At the r2SCAN+SOC level, Ca5Ag4Al (space group P4/mmm) shows an E_f of -0.26 eV atom⁻¹.
According to DFT (r2SCAN), monoclinic Zr4C2NO (space group P2/m, #10) has an electronic density of states near the Fermi level (within about 0.4 eV) of 0.268 states/eV per atom and an energy relative to the ordered Cmmm structure of -21.16 meV/atom.
At the DFT (PBEsol) level, Ba4SnCl10 (space group I4/m) shows a reciprocal of the direction-averaged inverse hole effective mass of 2.170 m₀.
At the DFT (PBEsol) level, Ta5CoRu5Pt (space group Imm2) shows an electronic density of states near the Fermi level (within about 0.4 eV) of 0.782 states/eV per atom.
According to PET-MAD-S 1.6 (machine-learned potential), cubic Rb2MgHgF6 (space group Fm-3m, #225) has a Hill-averaged shear modulus GH of 23.76 GPa, a VRH-averaged elastic modulus E of 63.67 GPa, an elastic constant C11 of 104.8 GPa, an elastic constant C12 of 47.05 GPa, an elastic constant C44 of 20.86 GPa and a Hill-averaged Poisson ratio of 0.340.
At the r2SCAN-L level, trigonal Ti2Ni4ZnAl (space group P-3m1, #164) (using the Hf2Ni4ZnAl cell parameters) shows an electronic density of states near the Fermi level (within about 0.2 eV) of 0.830 states/eV per atom.
According to DFT (r2SCAN), cubic Fe12NiPd3 (space group Pm-3m, #221) (using the Fe12Co3Ni cell parameters) has a magnetic moment per atom of 2.26 μB/atom.
At the GFN1-xTB (tight binding) level, triclinic Ga3AlP2SbAs (space group P1, #1) (at 4 GPa) shows a V/N of 22.4 A^3/atom.
According to EAM (force field), Co4Pt5Cu (space group P4/mmm) (+3% biaxial strain in the (001) plane) has an energy relative to the unstrained structure of 10.05 meV/atom and a mean in-plane stress σ∥ (positive = tensile) of 3.926 GPa.
At the PBEsol+DMFT level, tetragonal TiMn2Fe5 (space group I4/mmm, #139) (at 5 GPa) shows a largest paramagnetic-state d-shell local moment at long times of 0.669 μ_B, a max. d-shell μ_inst of 2.058 μ_B and a quasiparticle mass enhancement of 1.863.
According to SevenNet-0 (machine-learned potential), orthorhombic CuSnAgIn (space group Pmm2, #25) (remark: without LO-TO splitting) has a highest phonon wavenumber at q = 0 (without LO–TO splitting) of 202 cm-1.
According to PET-OMAD-S (machine-learned potential), monoclinic In3Al2N5 (space group C2/m, #12) has an E_f of -0.32 eV atom⁻¹.
At the TASK level, tetragonal Ga2Al4P3Sb3 (space group P-4m2, #115) (ordered P-4m2 structure with 22% unlike-atom pairs) shows a calculated Eg^dir of 1.349 eV.
According to DFT (PBEsol), tetragonal Hf2GeSiO8 (space group P-4m2, #115) has a conduction-band effective mass of 0.58 m₀.
At the DFT (r2SCAN) level, Bi3AsS3 (space group P21/m) shows a Hill-averaged shear modulus GH of 14.17 GPa, a VRH-averaged elastic modulus E of 35.96 GPa, a Hill-averaged Poisson ratio of 0.269, an aggregate compressional wave velocity VP of 2.582 km s⁻¹ and a transverse elastic wave velocity in the polycrystal of 1.451 km s⁻¹.
According to EAM (force field), Ti2W10Al3Cu (space group Fmm2) has a V/N of 16.7 A^3/atom.
At the HSE12s level, tetragonal TaNbSn4 (space group I422, #97) shows a V/N of 22.1 A^3/atom.
According to LDA+SOC, HfMoN2 (space group P4/mmm) has a calculated bandgap energy of 0.00 eV.
At the DFT (r2SCAN) level, monoclinic Hf2MoWO10 (space group Pm, #6) ((001) plane strained biaxially by +1%, remaining dimensions unchanged) shows an average nearest-neighbor distance of 1.886 Å, a minimum first-shell distance around O of 1.704 Å and a longest center-to-vertex distance in the O coordination polyhedron of 2.163 Å.
According to hybrid DFT (HSE06), monoclinic Ba2BiTaO6 ((010) plane strained biaxially by +1.5%) has a longest center-to-vertex distance in the Ba coordination polyhedron of 2.876 Å and a lattice strain perpendicular to the (010) planes of -1.236 %.
According to hybrid DFT (HSE06), hexagonal YOs3B2 (space group P6/mmm, #191) has a V/N of 13.2 A^3/atom.
At the CHGNet 0.3.0 (machine-learned potential) level, tetragonal FeInO4 (space group I4_1md, #109) shows a V/N of 12.0 A^3/atom.
According to TM, tetragonal CaMn2P2 (space group I4/mmm, #139) ((001) plane strained biaxially by +1%) has a magnetic moment per atom of 0.45 μB/atom.
According to PET-OMAD-S (machine-learned potential), rhombohedral MgCd5ZnTe7 (space group R3m, #160) has a lowest optical-branch frequency at the BZ center (negative for an imaginary mode) of 15.79 cm-1.